Computed values

molybdenum (Mo) in Im-3m, Mo-site Pt impurity at the mixed dislocation (b = 1/2⟨111⟩, character angle 71°), Burgers vector 1/2⟨111⟩, line along ⟨111⟩, glide plane (110), one defect per 8.1 Å of line; PBEsol; shortest bond length of Pt at the dislocation core 2.61 Å; q_Löwdin(Pt) at the dislocation core 0.29 e; lowest-energy site to core center distance 2.1 Å; Voronoi excess volume of its most favourable core site before segregation 11.9 %
silicon (Si) in Fd-3m, Si-site Pt impurity at the Frank partial bounding an extrinsic stacking fault, Burgers vector 1/3⟨111⟩, line along ⟨110⟩, fault plane (111), core structure: 5/7 ring, with every atom fourfold, one defect per 15.4 Å of line; r2SCAN; distance between Pt and its closest neighboring atom at the core, charge 0 2.38 Å; q_Löwdin(Pt) at the dislocation core, defect charge q = 0 0.47 e; distance of the lowest-energy site from the dislocation core centre, charge state 0 0.5 Å; Voronoi excess volume, before segregation, of its most favourable core site at charge 0 -2.9 %
germanium (Ge) in Fd-3m, Pt substituting for Ge at an undissociated screw dislocation, Burgers vector 1/2⟨110⟩, line along ⟨110⟩, core structure: glide set, reconstructed with a double period, one defect per 16.1 Å of line; r2SCAN; distance between Pt and its closest neighboring atom at the core, charge 0 2.41 Å; q_Löwdin(Pt) at the dislocation core, defect charge q = 0 0.33 e; distance of the lowest-energy site from the dislocation core centre, charge state 0 2.9 Å; Voronoi excess volume, before segregation, of its most favourable core site at charge 0 5.4 %